Within DFT (r2SCAN), a two-dimensional structure of indium(III) telluride (In2Te3) (constrained to the Sb2Te3 lattice) (remark: doubtful) is found to have a density of states N(E) averaged over approximately EF ± 0.2 eV of 0.243 states/eV per atom. Within DFT (r2SCAN), BaSb2 (P2_1/m, No. 11) (+2.4% strain applied along the [001] axis) (remark: doubtful) is found to have a density of states N(E) averaged over approximately EF ± 0.2 eV of 0.103 states/eV per atom. Within WC, HfCoNi2Si4 (Pm) (-2% uniaxial strain along [100]) is found to have a density of states N(E) averaged over approximately EF ± 0.2 eV of 0.506 states/eV per atom. tungsten mononitride (WN) (I4/mmm, No. 139) (ε_biax = +2.4% in the (001) plane) was studied in DFT-PBE, where its density of states N(E) averaged over approximately EF ± 0.2 eV equals 0.535 states/eV per atom and its avg. in-plane stress (+ = tension) equals 14.85 GPa. RuRhPtNi (Pmmm) was studied in revPBE, where its density of states N(E) averaged over approximately EF ± 0.2 eV equals 1.729 states/eV per atom, its mean magnitude of the group velocity on the Fermi surface equals 2.834 10⁵ m/s and its largest local magnetic moment (spin contribution) equals 0.000 μ_B. Within SCAN, A15 trimolybdenum silicide (ε_biax = -1% in the (110) plane) (remark: doubtful) is found to have a density of states N(E) averaged over approximately EF ± 0.2 eV of 0.404 states/eV per atom. Within DFT-PBE, rhodium aluminide (RhAl) (P3m1, No. 156) is found to have a density of states N(E) averaged over approximately EF ± 0.2 eV of 0.704 states/eV per atom and a mean magnitude of the group velocity on the Fermi surface of 4.599 10⁵ m/s. Within LAK, ordered InP0.5Sb0.5 (R-3m, No. 166) (ε_biax = +1% in the (0001) plane) is found to have a density of states N(E) averaged over approximately EF ± 0.2 eV of 0.417 states/eV per atom and a mean magnitude of the group velocity on the Fermi surface of 8.035 10⁵ m/s. Within rSCAN, NbSe2Te2W (P3m1, No. 156) is found to have a density of states N(E) averaged over approximately EF ± 0.2 eV of 0.519 states/eV per atom. HfO4W (Cmmm, No. 65) was studied in DFT (r2SCAN), where its density of states N(E) averaged over approximately EF ± 0.2 eV equals 0.688 states/eV per atom. niobium phosphide (NbP) (P-6m2, No. 187) (ε_biax = -1.5% in the (10-10) plane) was studied in SCAN, where its density of states N(E) averaged over approximately EF ± 0.2 eV equals 0.264 states/eV per atom, its mean magnitude of the group velocity on the Fermi surface equals 3.425 10⁵ m/s, its ΔE vs. the undeformed cell equals 8.616 meV atom⁻¹ and its avg. in-plane stress (+ = tension) equals -5.551 GPa. Within r2SCAN+SOC, a sheet of NbSnS4 is found to have a density of states N(E) averaged over approximately EF ± 0.2 eV of 0.392 states/eV per atom. CoSi2TiZr (I-4m2, No. 119) was studied in DFT-PBE, where its density of states N(E) averaged over approximately EF ± 0.2 eV equals 0.869 states/eV per atom, its spin polarization near EF equals 39.36 % and its largest local magnetic moment (spin contribution) equals 0.752 μ_B. CSi7 (P-43m, No. 215) ([110]–[001] shear strain: +3.6%) was studied in DFT-PBE, where its density of states N(E) averaged over approximately EF ± 0.2 eV equals 0.058 states/eV per atom. MgLa2WO6 (R-3) (+2.4% biaxial strain in the (11-20) plane) was studied in MS2, where its density of states N(E) averaged over approximately EF ± 0.2 eV equals 0.413 states/eV per atom. ordered Zr0.5Hf0.5Si (P2_1/m, No. 11) (constrained to the ZrTiSi2 lattice) was studied in DFT (LDA), where its density of states N(E) averaged over approximately EF ± 0.2 eV equals 0.240 states/eV per atom.